{"compound": "Ta at the Σ9 (111)/(-1-15)[1-10] asymmetric tilt grain boundary in fcc Cu", "system": "1.0 solute atoms per nm²", "method": "PBEsol", "remark": "the same calculation in r2SCAN missed its lab check; a lower structure may exist", "segregation energy from its most stable site in bulk Cu (negative if bound) (most stable site) [eV]": -0.49}
{"compound": "wurtzite GaN", "space_group": "P63mc", "system": "Li_Ga–Al_Ga complex, charge -1, spin 1/2, about C1 symmetry", "method": "PBEsol on HSE06 geometries", "net spin on all the Al atoms [electrons]": 0.00, "net spin on all the Ga atoms [electrons]": 0.00, "net spin on all the Li atoms [electrons]": 0.01, "net spin on all the N atoms [electrons]": 0.98}
{"compound": "single Cs atom on freestanding GaSe monolayer with one Se vacancy in the top Se layer", "system": "where it lands from above, in a periodic sheet of 63 atoms", "method": "HSE06+rVV10 on r2SCAN+rVV10 geometries", "highest filled level relative to the vacuum (on the atom's side) [eV]": -3.96, "lowest empty level relative to the vacuum (on the atom's side) [eV]": -3.16}
{"compound": "AlCp adsorbed on Al-terminated Ni2Al3(10-11)", "method": "rev-vdW-DF2", "shortest bond from adsorbate Al to surface Al [Å]": 2.69, "longest Al-C bond length within the adsorbate [Å]": 2.40, "longest C-C bond length within the adsorbate [Å]": 1.43}
{"compound": "Hf–N bond breaking by HF(aq) aided by H3O⁺(aq) at an oxidized hafnium nitride surface (cluster model: Hf(OH)3-NHHf(OH)3)", "system": "3 further explicit waters, etchant at 1 mol/L, its parts already together, a path on which the metal first binds the new group", "method": "ωB97M-V/SMD//B3LYP-D4", "remark": "this method missed its lab check; the change with temperature is unreliable; the metal has fewer neighbors than in many solids, so may react far more easily than its film; the metal may hold too few waters; ωB97M-V's barriers on metals are below measured ones; forms with a further bridge, which can be much lower, were left out", "Gibbs energy barrier at 80 °C (largest rise from the reactants or any minimum reached first) [kJ/mol]": 57.5, "log10 of the Eyring rate per bond in s⁻¹ (80 °C, 1 mol/L of preassociated etchant)": 4.4}
{"compound": "shorted MIM capacitor with a wurtzite Al0.67Sc0.33N(0001) dielectric and Pt(111) electrodes", "system": "8 cation planes thick, ordered alloy with zigzag chains of the rarer cation, fcc Pt strained to fit the film, abrupt single-domain model, with Ta in place of the metal of the electrode's first plane at its top interface, polarized toward the top interface", "method": "r2SCAN+rVV10", "remark": "not checked against measurements; an electrode reconstructed", "shift of the top interface's electron barrier from the unmodified interface's [eV]": -0.40}
{"compound": "F on O's site in amorphous In-Ga oxide (In:Ga = 1:2)", "system": "at an O site originally bonded to Ga at 1.84 Å, In at 2.11 Å, In at 2.19 Å", "method": "HISS", "remark": "a learned potential made the glass; not checked against measurements; one site in one model", "Fermi level, counted upwards from the conduction band minimum, at which the ion takes two electrons and parts into a neutral O vacancy and a distant ion (charge +1) [eV]": 0.01}
{"compound": "H interstitial close to the Si(110)/SiO2 interface", "system": "1.3 Å into the amorphous SiO2 from interface 1, bonded to 2 Si at charge +1, bonded to 1 Si at charge -1", "method": "HSE06", "remark": "one site in one model; its rebonding leaves an atom further out short of a bond; this method missed its lab check", "isotropic Si-29 hyperfine coupling of the atom with the most spin (charge state 0) [MHz]": -240.1}